Calculated properties

Within DFT-LDA, Hf2Se3S [P-3m1] (remark: doubtful: the gap is so narrow that the bands may be inverted) is found to have a mean electron mass of 0.38 m_e.
Mg3ZnCd6In6 [P1] was studied in DFT (PBEsol), where its density of states within about 0.4 eV of the Fermi level equals 0.368 states/eV per atom.
Within DFT (PBE), a vanadium substitutional on W in WO₃ [Cmcm] (substitution level 1/8) (remark: doubtful: the cells may differ in a second way, such as a distortion that only some of them made, so their differences needn't come from the stated change) is found to have a substitution energy of 1.82 eV.
Mg2SnGeO6 [R3] was studied in DFT (PBEsol), where its volume equals 10.4 Å³/atom.
A neutral Bi vacancy (site 2 of 3) in PtBi2 [P31m] (27-atom cell, Pt-rich) was studied in DFT (PBE), where its defect formation energy equals 1.14 eV.
O substituting for N (site 3 of 6) in Hf2TiNb3N6 [P3m1] (16.7% O) was studied in DFT (r2SCAN), where its density of states within about 0.4 eV of the Fermi level equals 0.336 states/eV per atom.
A neutral C interstitial in RuO2 [P42/mnm] (24-atom cell, Ru-rich) was studied in PET-MAD-S 1.6 (machine-learned potential), where its defect formation energy equals 2.85 eV.
Within vdW-DF-cx, a two-dimensional crystal of GeAsSe is found to have an electron affinity of 3.84 eV.
ordered K₀.₅Li₀.₅Ag₃Se₂ [Cm] was studied in DFT (PBEsol), where its volume equals 22.4 Å³/atom.
YLuAl₂O₆ [R32] was studied in HSE06@PBE, where its calculated band gap equals 7.14 eV.
Within DFT (PBEsol), Li₃GaAl₂O₆ [C2/m] is found to have a calculated smallest direct gap of 5.355 eV.
Nb2W3Mo2 [C2/m] was studied in DFT-LDA, where its volume equals 15.6 Å³/atom.